Calculated properties

Rh3CoRu4 (P2/m) / DFT (PBEsol) / net magnetization: 0.08 μ_B/atom
Al1 Fe3(10-10) (P6₃/mmc), 8.8 Å film / DFT-LDA / net magnetization: 1.77 μ_B/atom